We ran BEEF-vdW on InAl$_3$N$_2$Sb$_2$ (No. 35) and found that its density of states within about 0.2 eV of the Fermi level is 0.268 states/eV per atom. When TaSn$_2$S$_6$ (No. 12) is calculated with LDA (VWN), the density of states within about 0.2 eV of the Fermi level is 0.196 states/eV per atom. We ran PBEsol+SOC on Heusler MnCo$_2$Sn and found that its density of states within about 0.2 eV of the Fermi level is 0.317 states/eV per atom, its largest spin moment on one atom is 3.130 μB and its largest orbital moment on one atom, in size is 0.034 μB. When MnCo2Sn (Fm-3m) is measured, the ordered moment is 3.6 μB (L2_1, for Mn). We ran MS-B86bl on Zr3SSe3Te2 (P3m1) (+1.2% biaxial strain in the (0001) plane) and found that its density of states within about 0.2 eV of the Fermi level is 0.184 states/eV per atom. We ran GGA-PBEsol on NiCo$_2$Sn$_2$ (No. 51) (at the lattice parameters of NiCo$_2$Ge$_2$) and found that its density of states within about 0.2 eV of the Fermi level is 0.667 states/eV per atom, its spin polarisation near the Fermi level is -0.57 % and its largest spin moment on one atom is 0.170 μB. When HfNi$_4$Cd (No. 216) is calculated with r²SCAN, the density of states within about 0.2 eV of the Fermi level is 0.678 states/eV per atom, the shear modulus (Hill average) is 83.81 GPa, the Young's modulus (Hill average) is 218.6 GPa, the elastic constant C11 is 276.4 GPa, the elastic constant C12 is 140.5 GPa and the elastic constant C44 is 96.43 GPa. We ran HSE on UMn2 (Imma) and found that its density of states within about 0.2 eV of the Fermi level is 0.937 states/eV per atom. When Ge$_2$Sn$_7$C (No. 44) is calculated with vdW-DF2, the density of states within about 0.2 eV of the Fermi level is 0.261 states/eV per atom. When NbAg$_2$ (No. 71) is calculated with WC, the density of states within about 0.2 eV of the Fermi level is 0.483 states/eV per atom and the mean Fermi velocity is 3.931 10⁵ m/s. We ran HSE on FeB-type titanium monoboride (uniaxial ε_[100] = +4.5%, ε$_⊥$ = 0) and found that its density of states within about 0.2 eV of the Fermi level is 0.348 states/eV per atom, its energy relative to the unstrained cell is 29.17 meV/atom and its uniaxial stress, positive in tension is 18.94 GPa. When PtZn$_2$Ge (No. 194) is calculated with vdW-DF-C09, the density of states within about 0.2 eV of the Fermi level is 0.163 states/eV per atom. When Heusler MnCo$_2$Si (under biaxial strain of -1.2% in the (001) plane) is calculated with DFT-LDA, the density of states within about 0.2 eV of the Fermi level is 0.419 states/eV per atom, the mean Fermi velocity is 4.011 10⁵ m/s, the spin polarisation near the Fermi level is 36.58 %, the largest spin moment on one atom is 2.835 μB, the energy relative to the unstrained cell is 3.417 meV/atom and the mean in-plane stress, positive in tension is -4.101 GPa. Experiment gives unstrained MnCo2Si (L21, Fm-3m) an ordered moment of 3.6 μB (for Mn).